Computed values

crystal	space group	case	theory	remark	resistivity at 300 K [μΩ cm]	expt.
cubic Zr₆GaSi	Pm3̄	in the unit cell of Nb₆GaSi	PBEsol	-	56.6	-
Ag3CuPd2Sn2	Amm2	-	PBEsol	-	14.6	-
hexagonal BaPtCu	P6̄m2	in the unit cell of BaPtZn	PBEsol	-	12.9	-
tetragonal TiVCu₂Ge₄	P4mm	-	PBEsol	-	33.7	-
rhombohedral Ba₂GeAl	R3m	-	PBEsol	-	64.2	-
bcc sodium	-	-	r2SCAN	-	3.1	resistivity 4.76 μΩ cm (298 K)
hexagonal Ta₄GaGeC₂	P6̄m2	-	r2SCAN	-	22.6	-
cubic SrBa	Pm3̄m	-	PBEsol	doubtful: two programs disagree under PBEsol	30.0	-